We ran optB88-vdW//rev-vdW-DF2 on the reaction AlH2(dmap)* → AlH(dmap)* + H* on Al-terminated Ni2Al3(10-11) (dmap: 1-dimethylamino-2-propoxide) (remark: the same calculation in rev-vdW-DF2 missed its lab check) and found that its activation barrier from the adsorbed reactant is 0.54 eV and its energy of the transition state relative to the gas-phase reactant is -2.00 eV. When a Ga atom (bonded to 5 O; 3.38 Å from the defect) at an O vacancy holding one H (charge -1; as H on metal; the missing O was bonded to 2 Ga and 1 Zn; nearest metals Ga at 1.8 Å, Ga at 1.8 Å, Zn at 2.4 Å, Zn at 3.0 Å and Zn at 3.3 Å) in amorphous Ga-Zn oxide (Ga:Zn = 1:1) is calculated with HSE06 on r²SCAN geometries (remark: such values missed their lab check; a learned potential made the glass; metals trap two of the electrons), the quadrupole coupling C_Q of ⁷¹Ga is -21.5 MHz. We ran HSE on interstitial Ni in monoclinic HfO2 in P21/c (net spin 1 μB at charge +1 and 0 μB at charge 0) (remark: a lower electronic state was found; the host also self-traps holes; such energies were too low in their lab check) and found that its vertical emission energy if radiative (hole capture at charge 0) is 2.84 eV. When the etch step Br2(g) → Br (on a further H) + Br (on the site's own Ge and its neighbour Ge), with the surface's Ge-Ge (the named bond) and Ge-H parted, which frees HBr (the first reaction of Br2 near the Ge-Ge dimer bond of (*Ge)2(*GeH)GeBr) on H-terminated Ge(100)-(2×1) (one H per dimer atom) (1.28 nm² slab model) is calculated with r²SCAN+rVV10, the Br-Br distance at the transition state (a bond that the reaction breaks) is 2.47 Å. We ran HSE06//r²SCAN+rVV10 on one Mg adatom on Cl/Si(100)-(2×1) with Cl–Si–Si–Cl dimers (remark: the same calculation in r2SCAN+rVV10 missed its lab check on barriers; the adatom is metastable, as it's lower once it enters or rearranges the surface; it may sink or react before it hops; may depend on the cell and k-mesh) and found that its hopping diffusion barrier in the easiest direction is 0.738 eV. We ran LDA on r²SCAN+rVV10 geometries on the TiN/o-Hf0.5Zr0.5O2/TiN stack in short circuit ((001)-oriented Pca2_1 film, N-terminated (111) electrodes) (single-domain ordered alloy with 8 cation layers, abrupt contacts to rock-salt TiN strained to the film's lattice, zero of polarization at cubic fluorite, polarized away from the top contact, where 1/2 O is added per outermost cation) (remark: the same calculation in HSE06 missed its lab check; an electrode reconstructed) and found that its electron barrier (interface that the polarization points away from) is 2.79 eV, its electron barrier (interface that the polarization points toward) is 3.95 eV, its hole barrier (interface that the polarization points away from) is 1.24 eV and its hole barrier (interface that the polarization points toward) is 0.08 eV. We ran r²SCAN+rVV10 on the reaction Sc(hfac)2* + Hhfac(g) → Sc(hfac)3* + H* (on O) at a top Sc atom (originally bonded to 5 O) on bare bixbyite Sc2O3(111) (1.67 nm² cell) (remark: not checked against measurements; a state may be metastable; crowded by its periodic images; the last uptake includes an O atom's return to its site) and found that its reaction energy of the ligand's uptake is -2.06 eV. We ran r²SCAN + T-matrix and Boltzmann transport on a substitutional Ba impurity in carbon in Fd-3m, no. 227 (charge state +2, 2 unpaired electrons, free-carrier scattering neglected, defect concentration 1 × 10²⁰ cm⁻³) (remark: this method missed its lab check on dopants that give free carriers; leaves out scattering by the defect's spin or reorientation) and found that its lattice thermal conductivity at 300 K (free paths limited by boundaries to 20 nm) is 58.6 W/(m K), its lattice thermal conductivity at 300 K (free paths limited by boundaries to 100 nm) is 148 W/(m K) and its lattice thermal conductivity at 300 K (free paths limited by boundaries to 1000 nm) is 263 W/(m K). When antisite N on the Ga sublattice in gallium nitride (charge -2, spin 1, about C1 symmetry, nucleus: Ga with 4 N at 1.91 to 1.93 Å, 2.69 Å from the atom with the most spin) is calculated with HSE (remark: the state is in doubt; the ground state is unsure), the quadrupole coupling eQVzz/h of ⁶⁹Ga is 19.1 MHz, the field-gradient asymmetry η is 0.63, the net spin on the atom (in its Voronoi cell) is 0.045 electrons, the net s spin on the atom (in its PAW sphere) is 0.016 electrons, the net p spin on the atom (in its PAW sphere) is 0.032 electrons and the net d spin on the atom (in its PAW sphere) is 0.011 electrons. When the ligand transfer F* + SiBr4 → Br* + SiFBr3, which hands Br to a top Zr atom (originally bonded to 6 F) on β-phase ZrF4(-111) (A = 1.80 nm² per surface cell) is calculated with RPBE//r²SCAN+rVV10 (remark: r2SCAN+rVV10 missed its lab check on barriers), the activation barrier (from the adsorbed state) is 1.00 eV, the transition-state energy (relative to the separated reactants) is 1.40 eV, the reverse barrier (from the adsorbed products) is 1.12 eV and the overall barrier (largest rise from any state to a later one, desorption included) is 1.40 eV. When Ti on the Mo site in Mo3Al in Pm-3n, no. 223 is calculated with r²SCAN (remark: not checked against measurements), the solution energy (against bulk Ti and bulk Mo) is -0.42 eV. When the reaction Si-O + H2S → Si-SH + H-O of one molecule with one Si-O bond in p-OSG (SiCOH) with 2 CH3 per 3 Si (cell composition Si27C18O45H54) (single site chosen for a low-energy transition state: bond length 1.63 Å, Si under attack with 3 O and 1 C neighbors, departing O with 2 Si neighbors and a bond angle of 144°) is calculated with r²SCAN on r²SCAN+rVV10 geometries (remark: the same calculation in r2SCAN+rVV10 missed its lab check on reaction energies; the glass is a bond-switching model), the reaction energy (from the free gas and the empty glass, negative if favourable) is 0.48 eV. We ran r²SCAN on Zn on the Ga site complexed with N on the P site in gallium phosphide (charge -1, C3v symmetry, local vibrational mode: the 2nd highest of 2) and found that its isotope shift of the harmonic wavenumber (¹⁵N in place of ¹⁴N at the defect's N) is -12.3 cm-1. We ran r²SCAN+rVV10//rev-vdW-DF2 on RuOF4* → RuF4* + O* on Ru(0001) precovered with 9.8 O/nm² (lateral cell area: 1.02 nm²) (remark: the same calculation in rev-vdW-DF2 missed its lab check on clean surfaces' barriers; the layer rearranges into a higher form than its reference, and a lower one may exist) and found that its activation barrier from the adsorbed reactant is 0.34 eV. When a free-standing (11-20) slab, 0.21 nm thick, of Al3Ir in P63/mmc, no. 194 (1-atom-thick layer) is calculated with PBEsol on rescaled r²SCAN geometries (remark: not checked against measurements; partly reconstructed from the ideal cut), the excess energy over the bulk crystal (0 K) is 1.452 eV/atom and the excess energy per nominal surface area (0 K) is 1.63 J/m². We ran r²SCAN on near-interfacial arsenic vacancy in the Al2O3/In0.5Ga0.5As(110) system (3.1 Å deep in In0.5Ga0.5As, measured from interface 1 (upper (110) face of In0.5Ga0.5As against Al2O3), 2 Ga + 2 In neighbours) (remark: one site in one model; shallow levels aren't counted; includes a wider rearrangement of the stack) and found that its stable charge with the Fermi level at the VBM of In0.5Ga0.5As is 1 e and its stable charge with the Fermi level at the CBM of In0.5Ga0.5As is 0.00 e. We ran binary-encounter-Bethe (BEB) theory on G0W0 levels//ωB97X-D3(BJ) on gaseous SnH3(NiPr2) (name: (diisopropylamido)trihydridotin) (remark: this method missed its lab check) and found that its peak total electron-impact ionization cross section is 25.6 Å². We ran rev-vdW-DF2 on CH3C(CH)(CH3)NH2 adsorbed on W(110) and found that its shortest bond from adsorbate C to surface W is 2.22 Å, its shortest bond from adsorbate H to surface W is 1.97 Å, its shortest bond from adsorbate N to surface W is 2.27 Å, its C-H bond length within the adsorbate is 1.18 Å, its longest C-C bond length within the adsorbate is 1.55 Å and its C-N bond length within the adsorbate is 1.52 Å. We ran r²SCAN on HSE06 geometries on Ir on the Si site in β-silicon nitride (charge -1, spin 1, about Cs symmetry, nucleus: N with 2 Si at 1.66 to 1.67 Å and 1 Ir at 1.94 Å, 1.94 Å from the atom with the most spin) (remark: the ground state is unsure; in a test radical the isotropic part was over 25% off the all-electron value) and found that its isotropic ¹⁴N hyperfine coupling a is 10.6 MHz and its axial ¹⁴N hyperfine coupling b (A∥ = a + 2b) is -2.64 MHz. We ran r²SCAN+rVV10 on polar orthorhombic (Pca21) HfO2 with Y on 3.12% of the cation sites and P on 3.12% of the cation sites (stress-free, one quasi-random Hf30YPO64 cell, uniform polarization reversal through the tetragonal structure) (remark: this method missed its lab check; probably an upper bound; real films switch at far lower fields) and found that its intrinsic coercive field from the path's steepest slope (forward) is 27.8 MV/cm and its intrinsic coercive field from the path's steepest slope (backward) is 10.2 MV/cm. When an O atom (bonded to 1 In and 3 Zn; 2.69 Å from the defect) at interstitial H (charge -1; as H on metal; nearest metals Zn at 1.6 Å, In at 1.9 Å, Zn at 2.2 Å, Zn at 3.1 Å and In at 3.2 Å) in a-In-Zn-O (cation ratio In:Zn = 1:5) is calculated with HSE06 on r²SCAN geometries (remark: such values missed their lab check; a learned potential made the glass; usually not the lowest form at this charge; includes a lasting rearrangement of the glass), the quadrupole coupling C_Q of ¹⁷O is -2.36 MHz. We ran GGA-PBEsol on a free-standing 0.68 nm thick (111) film of Pt in Fm-3m (3 atomic layers, with 7.5 H atoms/nm² adsorbed in an ordered layer on the top face, 300 K, current along [10-1]) (remark: not checked against measurements) and found that its ballistic conductance per width is 13.2 G₀/nm, its ballistic conductance per cross-sectional area is 1.51 ×10¹⁵ S/m², its ratio to the bulk's ballistic conductance per area is 0.704, its ratio to the bulk's conductivity (at the same constant relaxation time) is 0.543 and its ratio to the clean film's ballistic conductance (along the same crystal direction) is 0.787. We ran HSE on a Cl interstitial in InAl3As4 in P-43m, no. 215 (alloy with an ordered atomic arrangement) (remark: a lower state may be missing; this method missed its lab check) and found that its highest stable charge is 1 e and its lowest stable charge is -1 e. We ran r²SCAN on silicon-doped cubic BN (space group F-43m), 3.12% N-site substitution, 2.7×10²¹ cm⁻³ (periodic doping, neutral charge state, lattice vectors held at pristine r2SCAN values, 3m symmetry at the dopant, SOC off) (remark: not checked against measurements; another form is close in energy, and other methods may prefer it) and found that its calculated mean energy of the lowest minority-spin impurity band in the gap (above the valence band edge) is 1.89 eV, its calculated bottom of the lowest minority-spin impurity band in the gap (above the valence band edge) is 1.65 eV, its calculated top of the lowest minority-spin impurity band in the gap (above the valence band edge) is 2.15 eV, its filling of the lowest minority-spin impurity band in the gap is 100 %, its share on Si of the lowest minority-spin impurity band in the gap is 27 % and its share on Si's neighbors of the lowest minority-spin impurity band in the gap is 32 %.